According to TASK, a near-interface O vacancy in SiO2/Si3N4 (2.7 Å deep in the a-SiO2 layer measured from interface 1, bonded to 2 Si) (remark: one site in one model; shallow levels aren't counted) has an equilibrium charge state for EF = E_VBM of a-Si3N4 of 2 e and a charge state of lowest formation energy at the conduction band minimum of amorphous Si3N4 of -1 e.